DFT results

compound & space group & case & theory & result \\
\hline
CaPt₆B₂ & P6/mmm, hexagonal & (101̄1)-oriented surface, 7.2 Å thick & HSE06 & near-Fermi-level density of states (DOS, window half-width ≈ 0.2 eV) 0.383 states/eV per atom \\
BaZn₂AlSn & I4mm, tetragonal & (100)-oriented surface, 11.5 Å thick & HSE12+SOC & near-Fermi-level density of states (DOS, window half-width ≈ 0.2 eV) 0.240 states/eV per atom \\
MnFe2Ni & P-6m2 & - & MEAM (force field) & mean atomic volume 11.7 Å³ per atom \\
A15 Ta₃Sn & - & - & optB88-vdW & near-Fermi-level density of states (DOS, window half-width ≈ 0.4 eV) 1.050 states/eV per atom \\